monoclinic ZrO2(-111) hydroxylated to 4.5 bridged OH groups/nm², surface Zr atom (bonded to 6 O, and to N of the adsorbate; 1.2 Å below the adsorbate-free surface's top heavy atom) beside the adsorbed product of the step O-Zr(NEtMe)3* + H2O → O-Zr(NEtMe)2(OH)* + HNEtMe (earlier: Zr(NEtMe)4 binds at O-H and loses NEtMe as HNEtMe), coverage 0.75 × 10¹⁴ cm⁻²
functional: HSE06 ΔSCF on r²SCAN+rVV10 geometries
remark: its lab check passed, but had no case like this; its calibration, in a metal, may not carry over; the product may have lower forms; less sure for a transition metal in a compound
Zr 3d5/2 BE (vs. E_vac of the adsorbate-free surface, one-point calibration to experiment): 186.33 eV

α-cristobalite SiO2(101) surface with 4.9 single silanol groups per nm², Zr atom (in C4H14N3Zr; bonded to 3 N, and to 2 O of the surface) of the adsorbed product of the step O-Zr(NMe2)3* + NH3 → O-Zr(NH2)(NMe2)2* + HNMe2 (earlier: Zr(NMe2)4 binds at O-H and loses NMe2 as HNMe2), coverage 0.61 × 10¹⁴ cm⁻²
functional: PBEsol ΔSCF on r²SCAN+rVV10 geometries
remark: its lab check passed, but had no case like this; its calibration, in a metal, may not carry over; the product may have lower forms; less sure for a transition metal in a compound
Zr 3d5/2 BE (vs. E_vac of the adsorbate-free surface, one-point calibration to experiment): 185.93 eV